Calculated properties

Task: estimate the RPBE result for As diffusion along the Σ5 (310)[001] symmetric tilt grain boundary in fcc Cu (remark: the same calculation in r2SCAN missed its lab check).
Answer: substitutional arsenic energy relative to the most stable arsenic state there 0.00 eV, energy of the As–vacancy complex on Cu sites above the most stable As configuration there 0.43 eV and energy of the As interstitial/interstitialcy relative to the lowest-energy As configuration there 0.31 eV